Computed values

At the r2SCAN+rVV10 level, the reaction Si-OH + HCl → Si-Cl + H2O of one molecule with one Si-OH bond in amorphous SiO₂ containing one OH for every six silicon atoms (simulated as Si₃₆O₇₅H₆) (at one 1.62 Å bond selected for low product energy, attacked Si coordinated by 4 O, leaving O by 1 H and 1 Si, Si–O–H angle 124°) (remark: this method missed its lab check on reaction energies; the glass is a bond-switching model) shows a final-state energy relative to the free reactant molecule and pristine glass (by-product in the gas phase, negative if exoergic) of 0.14 eV.
At the r2SCAN+rVV10 level, the etch step *Ru + *Cl → RuCl(g) (the Ru is an adatom, and takes Cl from the terrace) on Ru(0001) with 1.0 Cl/nm² on the terrace (simulation cell with a 1.01 nm² cross-section parallel to the surface) (remark: not checked against measurements; the open-shell product is less sure) shows an E_rxn to the isolated products of 5.62 eV and an energy to desorb the gaseous product from its lowest-energy adsorbed form found of 5.56 eV.
According to optB88-vdW//rev-vdW-DF2, the reaction CH3CH2CH2CH* → CH3CH2CH2C* + H* on Ir(111) (remark: not checked against measurements) has an energy of reaction with all species adsorbed separately of -0.82 eV.
According to rev-vdW-DF2, the reaction CN* → C* + N* on Si-terminated tetragonal MoSi2(112) (remark: not checked against measurements; the surface itself rearranges) has an energy of reaction with all species adsorbed separately of -0.15 eV.
At the HSE06-D3(BJ)//r2SCAN+rVV10 level, the reaction N-H* + Hf(OtBu)4 → N-Hf(OtBu)3* + tBuOH (Hf(OtBu)4 = tetrakis(tert-butoxo)hafnium) on amorphous Si3N4 with 4.3 NH2 and 4.3 NH per nm² (2.33 nm² cell) (remark: not checked against measurements; its edge-sharing tetrahedra may be unusually reactive; one patch of a glass that a learned potential made; the slab has a lower form) shows a reaction energy with the products still adsorbed, referenced to the separated reactants of -1.39 eV, a reaction energy from the separated reactants to the separated products of -0.77 eV and an E_des of the gaseous product of 0.62 eV.
According to RPBE//r2SCAN+rVV10, the etch step *CuCl + *Cl → CuCl2(g) (the Cu is an adatom, and takes Cl from the terrace) on Cu(100) with 1.0 Cl/nm² on the terrace (simulation cell with a 1.01 nm² cross-section parallel to the surface) (remark: not checked against measurements; the open-shell product is less sure) has an E_rxn to the isolated products of 2.06 eV and a desorption energy of the volatile product of 2.21 eV.
According to optB88-vdW//rev-vdW-DF2, the reaction Al(N(CH3)2)Cl2* → AlCl2* + N(CH3)2* on Al-terminated θ-CuAl2(001) (remark: this method puts whole depositions too far uphill) has an energy of reaction with all species adsorbed separately of 0.51 eV.
At the RPBE//rev-vdW-DF2 level, the elementary step CH₂CH(CH₂)O* + * → CH₂CHCH₂* + O* on Mo(111) (remark: not checked against measurements) shows an energy of reaction with all species adsorbed separately of -1.07 eV.
According to RPBE//rev-vdW-DF2, the reaction Ta(CH3)F4* + H* → TaF4* + CH4* on Al-terminated Al3Ta(110) (remark: this method puts whole depositions too far uphill) has an energy of reaction with all species adsorbed separately of -1.02 eV.
At the r2SCAN+rVV10//rev-vdW-DF2 level, BBB(a) → B2(a) + B(a) on the Si-terminated (101̄2) face of NbSi₂ (remark: not checked against measurements; the surface itself rearranges) shows an energy of reaction with all species adsorbed separately of -0.09 eV.
According to r2SCAN+rVV10, the reaction O-H* + Hf(MeCp)2Me(OMe) → O-Hf(MeCp)2Me* + MeOH (Hf(MeCp)2Me(OMe) = methoxo(methyl)bis(methylcyclopentadienyl)hafnium) at a full inhibitor layer of bis(dimethylamino)dimethylsilane (bound by SiMe2(NMe2)2 + H* → SiC4H12N* + C2H7N; 1.7 per nm²) on amorphous HfO₂ film surface with an areal OH density of 6.7/nm² (cell footprint 1.19 nm²) (remark: not checked against measurements; a product has no bond to the surface, and might desorb; a surface atom is drawn up, over an unknown barrier; one patch of a glass that a learned potential made) has a reaction energy with the products still adsorbed, referenced to the separated reactants of 0.64 eV and a reaction energy from the separated reactants to the separated products of 1.72 eV.
At the r2SCAN on r2SCAN+rVV10 geometries level, the reaction Si-O + H2O → Si-OH + H-O of one molecule with one Si-O bond in amorphous SiO_x (x = 1.75) in a supercell of composition Si₄₀O₇₀ (at one 1.64 Å bond picked for a low transition state and for a low product, with the attacked Si bonded to 3 O and 1 Si, and the leaving O to 2 Si at an angle of 139° to the bond) (remark: the same calculation in r2SCAN+rVV10 missed its lab check on reaction energies; the glass is a bond-switching model) shows an energy of the product minus that of the free molecule plus the empty glass of -0.52 eV.
According to RPBE//rev-vdW-DF2, the fragmentation of adsorbed CH₂NC into CH₂ and CN adspecies on Si-terminated NiSi₂(111) (remark: not checked against measurements) has an energy of reaction with all species adsorbed separately of -0.19 eV.
According to rev-vdW-DF2//r2SCAN+rVV10, the etch step (*Si)2(*SiF)CF → the surface without it + CF2(g) (CF2 leaving, with its neighbour's F; C in place of the reacting Si atom) on F-terminated Si(100)-(2×1) (one F per dimer atom) (computational cell spanning 1.18 nm² in the surface plane) (remark: r2SCAN+rVV10 missed its lab check on desorption; for the first to leave a perfect terrace) has a reaction energy for infinitely separated products of 5.97 eV.
According to r2SCAN+rVV10, the reaction H* + H* → H2(g) (recombinative desorption) at two bonded surface atoms (Ga-H and As-H) on otherwise clean GaAs(111)A-2×2 (cell cross-section 1.66 nm² parallel to the surface) (remark: not checked against measurements) has a reaction energy ΔEr to the isolated products of -0.10 eV, an energy change of reaction up to the adsorbed products of -0.14 eV and a desorption energy of the gas-phase product of 0.05 eV.
At the optB88-vdW//rev-vdW-DF2 level, the reaction cyclo[CH(O)CH2CH2CHCHCH2CH2CH]* + O* → cyclo[CCH2CH2CH(O)CHCH2CH2CH]* + OH* on Rh(111) (remark: not checked against measurements) shows an energy of reaction with all species adsorbed separately of -0.02 eV.
At the rev-vdW-DF2//r2SCAN+rVV10 level, the etch step F2(g) → F (on 1 S) + F (on 3 Mo) (F2 breaking its F-F bond) on monolayer MoS2, with one top S in 16 missing (computational cell spanning 1.40 nm² in the surface plane) (remark: not checked against measurements) shows a reaction energy ΔEr (product relative to isolated reactants) of -4.62 eV.
At the ωB97M-V//r2SCAN+rVV10 level, the reaction N-H* + SiMe2(NMe2)2 → N-SiMe2(NMe2)* + HNMe2 (SiMe2(NMe2)2 = bis(dimethylamino)dimethylsilane) on AlN(0001) with 3/4 ML NH₂ and 1/4 ML NH₃ on the top-layer Al atoms (cell footprint 1.00 nm²) (remark: not checked against measurements; includes a surface proton's move; the polar slab has an unscreened field) shows a reaction energy with the products still adsorbed, referenced to the separated reactants of 0.27 eV, a reaction energy from the separated reactants to the separated products of 0.80 eV and an E_des of the gaseous product of 0.53 eV.
At the optB88-vdW//rev-vdW-DF2 level, Me-amd transfer from adsorbed Al(CH₃CH(CH₂)CH₃)2(Me-amd) to the Al/Rh-terminated RhAl(110) surface (leaving adsorbed Al(CH₃CH(CH₂)CH₃)2) (Me-amd: N,N'-dimethylacetamidinate) (remark: this method puts whole depositions too far uphill) shows an energy of reaction with all species adsorbed separately of -0.11 eV.
According to r2SCAN+rVV10, the reaction WCl5 → WCl4* + Cl* (with one of the surface's O pulled off it and onto the W, so that the unit has no bond to the surface) on Cu₂O(100) with bridging OH at an areal density of 5.6/nm², standing in for copper's native oxide (cell footprint 1.43 nm²) (remark: not checked against measurements; other bonds change too) has a reaction energy with the products still adsorbed, referenced to the separated reactants of -2.34 eV.
At the rev-vdW-DF2//r2SCAN+rVV10 level, the reaction SiH2Cl* → SiHCl* + H* (decomposition of an adsorbed fragment; the group's H moves to a surface Ge atom that is bonded to its site, and its Si atom bonds to a surface Ge atom that is bonded to its site) at neighbouring atoms of two dimers in one row (Ge-SiH2Cl and Ge-Cl) on otherwise uncovered germanium (001) surface with 2×1 periodicity (cell cross-section 2.56 nm² parallel to the surface) (remark: not checked against measurements) shows a reaction energy for forming the product at the most favourable site found of -0.02 eV.
According to RPBE//rev-vdW-DF2, the elementary step cyclo[CH₂CH₂CH₂CHCH]* → cyclo[CH₂CH₂CHCHCH]* + H* on the Ni(111) surface (remark: not checked against measurements) has an energy of reaction with all species adsorbed separately of 0.01 eV.
At the ωB97M-V//r2SCAN+rVV10 level, the reaction Ru(EtCp)* + H2 → RuH(EtCp)* + H* (with that H on an atom that held the fragment) on amorphous SiO2 with 4.1 OH per nm², carrying the product of O-H* + Ru(EtCp)(dmpd) → O-Ru(EtCp)* + Hdmpd (cell footprint 1.45 nm²) (remark: not checked against measurements; one patch of a glass that a learned potential made; the precursor's own reaction is doubtful; the product is barely a minimum; the reference surface isn't in its lowest form; the reference surface relaxed to a lower form; the slab has a lower form) shows a reaction energy with the products still adsorbed, referenced to the separated reactants of 0.45 eV.
At the ωB97M-V//r2SCAN+rVV10 level, the reaction WF6 → WF5* + F* on amorphous Al₂O₃ film surface with an areal OH density of 7.2/nm² (cell footprint 1.11 nm²) (remark: not checked against measurements; one patch of a glass that a learned potential made; other bonds change too; the slab has a lower form) shows a reaction energy with the products still adsorbed, referenced to the separated reactants of -1.69 eV.